Computed values

an extra Ge atom in amorphous MoN, relaxed from the largest voids, mean over sites | RPBE on r2SCAN geometries (remark: the same calculation in r2SCAN missed its lab check; a learned potential made the glass; an estimate, as the glass settled further at some sites; single hops understate the barrier to diffusion) | solution energy at the easiest hop's saddle (against bulk Ge): 2.69 eV
an extra Mg atom in amorphous NbN, relaxed from the largest voids, mean over sites | RPBE on r2SCAN geometries (remark: the same calculation in r2SCAN missed its lab check; a learned potential made the glass; an estimate, as the glass settled further at some sites; the glass settled further at some sites; single hops understate the barrier to diffusion) | solution energy at the easiest hop's saddle (against bulk Mg): 1.65 eV
an extra P atom in amorphous TiB2, relaxed from the largest voids, mean over sites | PBEsol on r2SCAN geometries (remark: the same calculation in r2SCAN missed its lab check; a learned potential made the glass; the glass settled further at some sites; an estimate, as the glass settled further at some sites; single hops understate the barrier to diffusion) | solution energy at the easiest hop's saddle (against bulk P): 1.47 eV
an extra Pt atom in amorphous Ta4N5, relaxed from the largest voids, mean over sites | RPBE on r2SCAN geometries (remark: the same calculation in r2SCAN missed its lab check; a learned potential made the glass; other atoms move most in some hops; an estimate, as the glass settled further at some sites; some hops end in hardly any well; single hops understate the barrier to diffusion) | solution energy at the easiest hop's saddle (against bulk Pt): 1.99 eV
single interstitial Zr atom in a-Ru<sub>50</sub>Zr<sub>50</sub>, optimized from starting points in the largest free-volume pockets, avg. over sites | RPBE on r2SCAN geometries (remark: not checked against measurements; a learned potential made the glass; other atoms move most in some hops) | solution energy at the easiest hop's saddle (against bulk Zr): 1.11 eV